Calculated properties

[DFT-PBEsol] tetragonal Hf2FeCu (P4/mmm, tetragonal), (110) facet, 6.6 Å film: net magnetic moment = 0.0 μB per atom
[DFT (r2SCAN)] tetragonal Cu2CoBr4 (I-42m, tetragonal), (101) facet, 9.9 Å film: net magnetic moment = 0.4 μB per atom
[DFT-PBEsol] tetragonal SrMnSb2 (P4/nmm, tetragonal), (100) facet, 6.5 Å film (remark: not the ground state): net magnetic moment = 0.5 μB per atom
[DFT-PBEsol] Fe3Ir3Co8 (Cmmm): net magnetic moment = 1.4 μB per atom